1. m-HfO$_2$(010) with TiN(001) top and bottom electrodes and 3.7 additional O atoms per nm², interstitial O (2.0 Å into the monoclinic HfO2(010) from the electrode's outer plane; nearest its centre are O at 0.0 Å, Hf at 2.0 Å and Ti at 2.1 Å) in a stack: PBEsol on r²SCAN geometries (remark: atoms' shifts narrowly missed their lab check; one small model of the interface; includes a wider rearrangement of the stack) defect-induced O 1s XPS binding energy shift in the initial-state approximation for the one atom of the lower-valued of 2 types located 2.6 Å from the center of the defect 0.09 eV, initial-state O 1s core-level shift (CLS) in binding energy due to the defect for a single atom at 2.6 Å from its centre (higher in value of 2 inequivalent sites there) 0.22 eV, initial-state N 1s binding energy shift due to the defect, for a single atom 2.8 Å from the defect centre 0.04 eV, initial-state O 1s binding energy shift due to the defect, for a single atom 3.0 Å from the defect centre 0.03 eV, initial-state O 1s binding energy shift due to the defect, for a single atom 3.2 Å from the defect centre -0.05 eV, initial-state O 1s binding energy shift due to the defect, for a single atom 3.3 Å from the defect centre 0.07 eV
2. HfO$_2$/SiO$_2$ gate stack on Si(110), interstitial H (charge +1; 1.0 Å into the amorphous HfO2 from the SiO2/HfO2 interface nearest the channel's lower face; nearest its centre are H at 0.0 Å, O at 1.0 Å and O at 1.9 Å) in a stack: PBEsol on HSE06 geometries (remark: atoms' shifts narrowly missed their lab check; one small model of the interface) defect-induced O 1s XPS binding energy shift in the initial-state approximation for the one atom of the lower-valued of 2 types located 3.1 Å from the center of the defect 0.21 eV, initial-state O 1s core-level shift (CLS) in binding energy due to the defect for a single atom at 3.1 Å from its centre (higher in value of 2 inequivalent sites there) 0.27 eV, initial-state O 1s binding energy shift due to the defect, for a single atom 3.2 Å from the defect centre 0.21 eV, initial-state Si 2p binding energy shift due to the defect, for a single atom 3.4 Å from the defect centre 0.19 eV
3. amorphous SiO$_2$ with a monoclinic HfO$_2$(001) overlayer, O vacancy (charge +1; spin moment 1 μB; 1.5 Å into the monoclinic HfO2 from the interface; nearest its centre are Hf at 2.2 Å, Hf at 2.2 Å and O at 2.4 Å) in a stack: PBEsol on HSE06 geometries (remark: atoms' shifts narrowly missed their lab check; one small model of the interface) initial-state O 1s core-level shift (CLS) in binding energy due to the defect for a single atom at 3.0 Å from its centre (higher in value of 2 inequivalent sites there) 0.32 eV, defect-induced O 1s XPS binding energy shift in the initial-state approximation for the one atom of the lower-valued of 2 types located 3.3 Å from the center of the defect 0.27 eV, initial-state O 1s core-level shift (CLS) in binding energy due to the defect for a single atom at 3.3 Å from its centre (higher in value of 2 inequivalent sites there) 0.42 eV, defect-induced O 1s core-level binding energy shift (initial-state approximation, mean of 2 atoms at 3.5 Å from the defect centre) 0.35 eV, initial-state Hf 4f binding energy shift due to the defect, for a single atom 3.5 Å from the defect centre 0.36 eV, initial-state O 1s binding energy shift due to the defect, for a single atom 3.6 Å from the defect centre 0.30 eV
4. amorphous In$_3$GaZn$_2$O$_8$ capped with amorphous HfO$_2$, interstitial H (charge +1; 0.2 Å into the amorphous HfO2 from the interface; nearest its centre are H at 0.0 Å, O at 1.0 Å and O at 2.1 Å) in a stack: PBEsol on HSE06 geometries (remark: atoms' shifts narrowly missed their lab check; one small model of the interface) initial-state O 1s binding energy shift due to the defect, for a single atom 1.0 Å from the defect centre 1.47 eV, initial-state O 1s binding energy shift due to the defect, for a single atom 2.1 Å from the defect centre 0.14 eV, initial-state Hf 4f binding energy shift due to the defect, for a single atom 2.5 Å from the defect centre 0.37 eV, initial-state Zn 2p binding energy shift due to the defect, for a single atom 2.5 Å from the defect centre 0.20 eV, initial-state O 1s binding energy shift due to the defect, for a single atom 2.6 Å from the defect centre 0.15 eV, initial-state In 3d binding energy shift due to the defect, for a single atom 2.7 Å from the defect centre 0.12 eV
5. SiO$_2$ on the {0001} faces of 4H-SiC, interstitial H (charge -1; 0.6 Å into the amorphous SiO2 from the interface at the Si face (0001) of 4H-SiC; nearest its centre are H at 0.0 Å, Si at 1.5 Å and O at 2.7 Å) in a stack: PBEsol on HSE06 geometries (remark: atoms' shifts narrowly missed their lab check; one small model of the interface) initial-state O 1s binding energy shift due to the defect, for a single atom 2.8 Å from the defect centre -0.39 eV, initial-state O 1s binding energy shift due to the defect, for a single atom 2.9 Å from the defect centre -0.37 eV, defect-induced O 1s core-level binding energy shift (initial-state approximation, mean of 2 atoms at 3.1 Å from the defect centre) -0.39 eV, initial-state C 1s binding energy shift due to the defect, for a single atom 3.1 Å from the defect centre -1.76 eV, defect-induced Si 2p core-level binding energy shift (initial-state approximation, mean of 2 atoms at 3.2 Å from the defect centre) -0.81 eV, initial-state Si 2p binding energy shift due to the defect, for a single atom 3.3 Å from the defect centre -0.43 eV
6. amorphous InGaZnO$_4$ capped with amorphous Al$_2$O$_3$, O vacancy with added N (charge +3; spin moment 2 μB; 2.7 Å into the amorphous InGaZnO4 from the interface; nearest its centre are N at 0.0 Å, O at 1.2 Å and Ga at 2.0 Å) in a stack: PBEsol on HSE06 geometries (remark: atoms' shifts narrowly missed their lab check; one small model of the interface; includes a wider rearrangement of the stack; atoms move off their sites) initial-state O 1s binding energy shift due to the defect, for a single atom 1.2 Å from the defect centre 3.81 eV, initial-state Ga 2p binding energy shift due to the defect, for a single atom 2.0 Å from the defect centre 0.73 eV, initial-state In 3d binding energy shift due to the defect, for a single atom 2.3 Å from the defect centre 0.94 eV, initial-state O 1s binding energy shift due to the defect, for a single atom 2.8 Å from the defect centre 0.39 eV, defect-induced O 1s XPS binding energy shift in the initial-state approximation for the one atom of the lower-valued of 2 types located 3.0 Å from the center of the defect -0.07 eV, initial-state O 1s core-level shift (CLS) in binding energy due to the defect for a single atom at 3.0 Å from its centre (higher in value of 2 inequivalent sites there) 0.81 eV
7. amorphous HfO2 on amorphous InGaZn4O7, O vacancy with added 2 H (charge +2; 0.1 Å into the amorphous InGaZn4O7 from the interface; nearest its centre are H at 0.8 Å, H at 1.4 Å and O at 2.0 Å) in a stack: PBEsol on HSE06 geometries (remark: atoms' shifts narrowly missed their lab check; one small model of the interface; includes a wider rearrangement of the stack) initial-state O 1s binding energy shift due to the defect, for a single atom 2.9 Å from the defect centre 0.28 eV, initial-state O 1s binding energy shift due to the defect, for a single atom 3.0 Å from the defect centre 0.14 eV, defect-induced O 1s core-level binding energy shift (initial-state approximation, mean of 2 atoms at 3.1 Å from the defect centre) 0.38 eV, initial-state Zn 2p binding energy shift due to the defect, for a single atom 3.1 Å from the defect centre 0.12 eV, initial-state Hf 4f binding energy shift due to the defect, for a single atom 3.1 Å from the defect centre 0.42 eV, initial-state O 1s binding energy shift due to the defect, for a single atom 3.3 Å from the defect centre 0.38 eV
8. model 3 of the SiO$_2$/Si(001) interface, O dangling bond (backed by one Si) (charge -1; 5.5 Å into the amorphous SiO2 from the interface; nearest its centre are O at 0.0 Å, Si at 1.5 Å and O at 2.7 Å) in a stack: PBEsol on HSE06 geometries (remark: atoms' shifts narrowly missed their lab check; one small model of the interface) initial-state O 1s binding energy shift due to the defect, for a single atom 0.0 Å from the defect centre -4.04 eV, initial-state Si 2p binding energy shift due to the defect, for a single atom 1.5 Å from the defect centre -2.50 eV, defect-induced O 1s BE shift without final-state effects (one atom 2.7 Å from the defect center, 3rd highest signed value of the 3 site types there) -1.51 eV, defect-induced initial-state O 1s binding-energy shift for one atom 2.7 Å from the defect center (2nd highest value among 3 site types at that distance) -1.44 eV, defect-induced ΔE$_B$(O 1s) (initial state, one atom 2.7 Å from the defect center, highest of 3 distinct values there) -1.36 eV, initial-state O 1s binding energy shift due to the defect, for a single atom 3.0 Å from the defect centre -1.26 eV